anation of aqueous [AlF3(H2O)3] by F⁻ to give [AlF4(H2O)2]⁻ and H2O
functional: DLPNO-CCSD(T)/CBS//B3LYP-D4 plus ωB97M-V/SMD solvation with no outer waters
remark: the same calculation in ωB97M-V/SMD missed its lab check; the method's mean absolute error on like measurements is 9.5 log units
common logarithm of the equilibrium binding constant at 25 °C: 17.0

reaction SiF3-SiH3 + OH⁻ (Si-Si cleavage, aqueous, Si cluster model), associative pathway, 3 additional explicit waters, etchant concentration 1 mol/L
functional: ωB97M-V/SMD//B3LYP-D4
remark: this method missed its lab check
Gibbs energy ΔG of the post-reactive complex relative to the reactants at infinite separation (25 °C): -185.9 kJ mol⁻¹

calcium-doped HfO2 in the polar Pca2_1 phase, Ca on 3.12% of cation sites with compensating V_O on 1.56% of O sites, fully relaxed, single Hf31CaO63 SQS
functional: LDA
mean static k value at fixed strain: 21.0
εaa(0) at fixed strain, a being the long axis: 18.9
low-frequency dielectric constant along [010], clamped cell: 22.7
static dielectric tensor component ε33 at fixed strain, with 3 along the polar axis c: 21.4

short-circuited Pt(111)/wurtzite Al0.67Sc0.33N(0001)/Pt(111) capacitor, 8 cation planes thick, ordered alloy with zigzag chains of the rarer cation, fcc Pt strained to fit the film, abrupt single-domain model, with Si in place of all the outermost cations at its top interface
functional: spin-polarized r²SCAN+rVV10 on geometries relaxed without spin
remark: not checked against measurements; an electrode reconstructed
energy difference between the two polarisation directions (upward minus downward): 0.57 J/m²

AlMe3 adsorbed on fluorinated bixbyite Y2O3(111), with 9.3 F per nm², intact molecule, surface coverage 0.52 nm^-2
functional: r²SCAN+rVV10
remark: one of several forms of this termination
substrate deformation energy E_def,sub: 0.31 eV
adsorbate strain energy (distortion/interaction analysis): 0.58 eV
adsorbate-surface interaction energy E_int at the adsorbed geometry: -3.09 eV
non-local van der Waals contribution to the adsorption energy: -0.37 eV

ZrO2 in the polar orthorhombic Pca2_1 structure with La replacing 6.25% and Si replacing 3.12% of the cations, charge-balanced by vacancies on 1.56% of the O sites, fully relaxed, single Zr29La2SiO63 SQS
functional: r²SCAN+rVV10
cell volume divided by the number of cation sites: 34.59 Å^3
mean displacement of the anions along the polar axis from the cubic fluorite positions: 0.222 Å

polar Pca2₁ ZrO2 with cation-site La and anion-site F fractions of 3.12% and 1.56% respectively, fully relaxed, single Zr31LaO63F SQS
functional: r²SCAN+rVV10
remark: not checked against measurements
Hill average of the bulk modulus, KH: 205 GPa
VRH shear modulus: 104 GPa

intermediate in the gas-phase ligand-exchange reaction IrCl(CO)3 + AlH(CH3)2 → IrH(CO)3 + Al(CH3)2Cl, singlet spin state, has both the bonds the reaction breaks and those it forms, lies off the path
functional: ωB97X-D3(BJ)
iridium–chlorine distance for the bond that the reaction cleaves: 2.63 Å
iridium-chlorine bond order from Mayer analysis for the bond that the reaction breaks: 0.20
aluminum–hydrogen distance for the bond that the reaction cleaves: 1.90 Å
aluminum-hydrogen bond order from Mayer analysis for the bond that the reaction breaks: 0.26
Ir-H bond distance (bond that forms during the reaction): 1.67 Å
MBO of the Ir–H bond that forms in the reaction: 0.57

amorphous In-Ga-Zn-O (In:Ga:Zn = 4:1:1), O atom (bonded to 3 In at 2.13 to 2.21 Å), sample 1, generated by quenching, no defect introduced
functional: LAK on r²SCAN geometries
remark: such values missed their lab check; a learned potential made the glass
NQCC C_Q for ¹⁷O: 3.23 MHz

gas-phase reaction Sc(Me-amd)3 + H2O → Sc(OH)(Me-amd)2 + HMe-amd, Me-amd: N,N'-dimethylacetamidinato
functional: ωB97M-V//PBE0-D3(BJ)
remark: not checked against measurements
heat of reaction at 298 K (ΔH, negative if exothermic): 14.9 kJ mol⁻¹
reaction Gibbs free energy at 298 K and 1 bar: -5 kJ mol⁻¹
reaction Gibbs free energy at 500 K and 1 bar: -21 kJ mol⁻¹
reaction Gibbs free energy at 700 K and 1 bar: -37 kJ mol⁻¹

Si3N4(0001) (β phase, NH2: 6.0 nm⁻², NH: 6.0 nm⁻²), O atom (in CO; bonded to C; accepting an H bond from N) of reacted CO (turned into CH2NO (with NH2 from the slab, on Si)), 0.67 nm⁻² coverage
functional: HSE06 ΔSCF on r²SCAN+rVV10 geometries
remark: not checked against measurements; other products may be lower; less sure, as electrons probably drifted into a level that the hole pulls down
O 1s binding energy minus that of O bonded to C in gaseous CO: -7.80 eV

the reaction Ir(MeCp)(chd)* → Ir(cyclo[C(CH2)CHCHCHCH])(chd)* + H* on Ir(111) precovered with 1.2 (MeCp) per nm², 1.61 nm² cell, chd: 1,3-cyclohexadiene
functional: harmonic transition-state theory on RPBE//rev-vdW-DF2
remark: may be too fast, as any rise to the separated fragments isn't counted; the reactant is unbound in this method, so this means little
base-10 logarithm of the forward reaction rate constant in s⁻¹ at 200 °C: 1.7
base-10 logarithm of the forward reaction rate constant in s⁻¹ at 300 °C: 3.6
base-10 logarithm of the forward reaction rate constant in s⁻¹ at 400 °C: 4.9

C (Fd-3m), Sn migration by the vacancy mechanism, path: the lowest for long-range travel, on C's site, paired with a vacancy of C, charge -2
functional: r2SCAN
remark: depends on the cell's size; a rival form or path lies close; this method missed its lab check
energy barrier to migration with the cell volume changed hydrostatically by -1.5%: 10.163 eV
energy barrier to migration with the cell volume changed hydrostatically by +1.5%: 9.654 eV
diffusion barrier with -2% equibiaxial strain applied in the (001) plane (most favourable orientation): 9.684 eV
diffusion barrier with +2% equibiaxial strain applied in the (001) plane (most favourable orientation): 8.912 eV
lowest migration barrier over all orientations with uniaxial stress along [110] giving -1% strain: 9.721 eV
lowest migration barrier over all orientations with uniaxial stress along [110] giving +1% strain: 9.818 eV

S in place of one Si atom 0.5 Å below the Si-terminated tetragonal MoSi2(112) surface
functional: r²SCAN+rVV10 on rescaled rev-vdW-DF2 geometries
remark: the same calculation in rev-vdW-DF2 missed its lab check on pure metals; metastable, as a structure with a displaced host atom lies lower
reaction energy for substituting S for Si, consuming H2S(g) and releasing H2(g) and Si(s): -0.38 eV
segregation energy E_seg with respect to the same type of site at a depth of 4.4 Å (negative if this site is favoured): -1.45 eV

breakdown of CHCCHCHC already adsorbed on nickel (111) into CCHCHC* and CH*
functional: RPBE//rev-vdW-DF2
remark: not checked against measurements
reaction energy E_rxn, non-interacting separate adsorbates: 0.55 eV

isolated neutral Si–Hf diatomic system, for the lowest-energy unrestricted determinant found
functional: scalar-relativistic r²SCAN
net number of unpaired spins at a separation of 0.25 Å: 2
net number of unpaired spins at a separation of 0.3 Å: 2
net number of unpaired spins at a separation of 0.35 Å: 2
net number of unpaired spins at a separation of 0.4 Å: 2
net number of unpaired spins at a separation of 0.45 Å: 2
net number of unpaired spins at a separation of 0.5 Å: 4